Calculated properties

monoclinic Mg₂Zn₃O₅ (C2/m), +4.5% shear strain between [010] and [100] / PBE (remark: doubtful) / directionally averaged hole effective mass (harmonic mean) 1.034 m0
tetragonal CsRbPb₂Cl₆ (P4/mmm) / PBE / directionally averaged hole effective mass (harmonic mean) 0.176 m0